{"formula": "intergranular Zn in bcc Mo (Σ19 (116)[1-10] symmetric tilt boundary)", "case": "substituting for Mo, 3.27 solute atoms per nm²", "xc": "DFT-r2SCAN", "remark": "the solute changed the boundary's structure", "nearest-neighbour Zn–Mo spacing (minimum) [Å]": 2.57, "zinc solute charge by Bader partitioning [e]": -0.45, "GB expansion along the plane normal, referenced to the clean GB [Å]": -0.25}